Calculations on a surface O atom (bonded to 2 Hf, and to Al of the adsorbate; 0.1 Å above the adsorbate-free surface's top heavy atom) beside reacted AlCl3 (split into AlCl2 (on Hf and O) and Cl (on Hf)) on bare monoclinic HfO2(001) (coverage 0.95 per nm²) with HSE06 ΔSCF on r2SCAN+rVV10 geometries (remark: its lab check passed, but had no case like this; the surface is metastable, as it has a lower form; other products may be lower) yield an O 1s BE (vs. E<sub>vac</sub> of the adsorbate-free surface, one-point calibration to experiment) of 536.19 eV and an O 1s binding energy shift relative to the substrate peak of 0.14 eV.